| Formula | System | Theory | Remark | Mean W-Ta bond length between added atoms and substrate [Å] |
|---|---|---|---|---|
| bcc W(100) under a thin melt-quenched Ta layer | layer coverage 30 nm⁻², mean over 2 configurations, surface supercell area 161 Å² | DFT-r2SCAN | a learned potential made the layer; the bare face reconstructs in this cell; the samples are probably one ordered structure | 2.97 |